When a supported Cu_6 cluster on bare TiN(111), Ti-terminated (no reaction with the surface) is calculated with GGA-PBEsol (remark: the same calculation in r2SCAN+rVV10 missed its lab check; a larger cell may hold a lower, longer shape; the slab's magnetism may be an artefact), the energy of the heaped or upright form less the flat-lying form is 1.27 eV.